Calculated properties

a 6-atom Ti cluster on monolayer WSe2, lowest heaped or upright form by r²SCAN+rVV10 (remark: the program warned about an electronic state) => shortest Ti-Ti distance in the cluster 2.41 Å, shortest distance to a surface Se atom 2.45 Å, Bader charge transfer from the cluster to the support (positive when the cluster loses electrons) 2.69 e, net Hirshfeld spin moment of the cluster 1.5 μB, cluster adhesion energy referenced to the unrelaxed gas-phase cluster in its supported shape (positive means bound) 5.12 eV
Ti_3 on bare Si(100)-p(2×2) with tilted (buckled) dimers, energetically best arrangement flat on the substrate by r²SCAN+rVV10 (remark: may include a change of the surface itself; an atom lies within the surface; the flat form isn't level) => shortest Ti-Ti distance in the cluster 2.68 Å, shortest distance to a surface Si atom 2.58 Å, Bader charge transfer from the cluster to the support (positive when the cluster loses electrons) 3.25 e, net Hirshfeld spin moment of the cluster 0.8 μB, cluster adhesion energy referenced to the unrelaxed gas-phase cluster in its supported shape (positive means bound) 11.41 eV
Ti_3 on F-terminated TiN(111), F filling every site of the next N layer, lowest-energy motif found, surface reactions not excluded by r²SCAN+rVV10 (remark: it reacts with the surface, and a lower structure may well be missing; an idealized termination) => shortest Ti-Ti distance in the cluster 2.63 Å, shortest distance to a surface F atom 1.95 Å, Bader charge transfer from the cluster to the support (positive when the cluster loses electrons) 2.70 e, net Hirshfeld spin moment of the cluster 0.8 μB, cluster adhesion energy referenced to the unrelaxed gas-phase cluster in its supported shape (positive means bound) 8.09 eV
Ti_4 on clean MgO(100), energetically best arrangement flat on the substrate by r²SCAN+rVV10 => shortest Ti-Ti distance in the cluster 2.47 Å, shortest distance to a surface O atom 1.97 Å, Bader charge transfer from the cluster to the support (positive when the cluster loses electrons) 0.07 e, net Hirshfeld spin moment of the cluster 0.0 μB, cluster adhesion energy referenced to the unrelaxed gas-phase cluster in its supported shape (positive means bound) 5.40 eV